Computed values

[HISS] ordered Hf0.25Ti1.75N(0 1 0) surface in Imm2, film 3.5 angstroms in thickness: DOS within ~0.2 eV of EF = 0.667 states/eV per atom
[HISS] Fe2P2O7 in C2/m, substitutional Ge on the P site, 1-in-6 replacement: net spin magnetic moment per cell = 25 Bohr magnetons, maximum local spin moment = 3.961 Bohr magnetons